Computed values

MgZnTe2 (space group #160), (11-20) surface, 6.6 Å thick | PBE | ionization potential (IP) 5.3 eV
rock-salt PbSe, (110) surface, 6.5 Å thick | PET-MAD-S 1.6 (machine-learned potential) | specific surface energy 0.6 J m⁻²